Computed values

PBEsol on HSE06 geometries run on structural model 4 of SiO2 on (001)-oriented Si, Si dangling bond (backed by three O) with added F (charge 0; 2.6 Å into the amorphous SiO2 from the interface; nearest its centre are F at 0.8 Å, Si at 0.8 Å and O at 2.0 Å) in a stack (remark: atoms' shifts narrowly missed their lab check; one small model of the interface) finished: defect-induced initial-state Si 2p CLS of a single atom at 0.8 Å from the centre of the defect = 0.67 eV, initial-state ΔBE(O 1s) due to the defect (avg. of 3 atoms, 2.0 Å from defect center) = 0.18 eV, defect-induced initial-state Si 2p CLS of a single atom at 2.9 Å from the centre of the defect = 0.07 eV, defect-induced initial-state O 1s CLS of a single atom at 3.1 Å from the centre of the defect = 0.00 eV, defect-induced initial-state Si 2p CLS of a single atom at 3.2 Å from the centre of the defect = 0.08 eV, initial-state ΔBE(O 1s) due to the defect (avg. of 2 atoms, 3.4 Å from defect center) = 0.04 eV
B2GP-PLYP-D3(BJ)//ωB97X-D3(BJ) run on gaseous NMe2, name: dimethylaminyl radical (remark: not checked against measurements) finished: adiabatic ionisation energy to the rearranged cation = 5.73 eV